Simulation summary

With r2SCAN+rVV10, we obtain for the reaction SiH3* → SiH2* + H* (decomposition of an adsorbed fragment; the group's H moves to a surface Ga atom that is three or more bonds from its site, and its Si atom bonds to a surface N atom that is two bonds from its site) at two bonded surface atoms (Ga-H and N-SiH3) on otherwise clean GaN(10-10) (1.32 nm² cell) a net Bader charge of the reacting N atom at the saddle point of -1.67 e, a net Bader charge of the reacting Ga atom at the saddle point of 1.57 e, a net Bader charge of the reacting Si atom at the saddle point of 2.81 e and a net Bader charge of the reacting H atom at the saddle point of -0.56 e.

With r2SCAN+rVV10, we obtain for the reaction NMe2* + H* → HNMe2 (ligand's removal by adsorbed hydrogen; following HNMe2 → NMe2* + H*) on clean (111) surface of Pt (periodic surface cell, 1.07 nm²) (remark: its electronic state is in doubt) a net Bader charge of the reacting N atom at the saddle point of -0.93 e and a net Bader charge of the reacting H atom at the saddle point of 0.13 e.